[spin-polarized r2SCAN+rVV10 on geometries relaxed without spin] a shorted capacitor of polar (Pca21) Hf0.5Zr0.5O2 (001) between Ta-ended TaN(111) electrodes, 8 cation planes thick, ordered alloy, rock-salt TaN strained to fit the film, abrupt single-domain model, polarization counted from cubic fluorite, polarized from bottom to top, with one O moved from the film's outermost layer into the electrode at the top interface, one per 79 Å², neutral cell (remark: not checked against measurements; an electrode reconstructed; the vacancy moved or changed its form; the defect is spread over several sites; an unfinished lab check has two electrodes in the wrong order): energy to transfer that O atom into the electrode = 1.30 eV